| compound | system | method | remark | net growth per cycle of tungsten at a deposition temperature of 400 °C [atoms/nm²] |
|---|---|---|---|---|
| thermal atomic layer deposition of W on W(110) using WH2Cp2 followed by N2O | doses: 10 Pa for 2 s then 100 Pa for 10 s, with 5 s purges | a mean-field microkinetic model on optB88-vdW//rev-vdW-DF2 (worse than guessing on published processes) | this model missed its lab check; the precursor already loosens a ligand as it lands; the model has no sink for the precursor's carbon, so any that stays limits growth; saturation is unsure, as dense layers rebuild the surface; self-limited growth | 1.8 |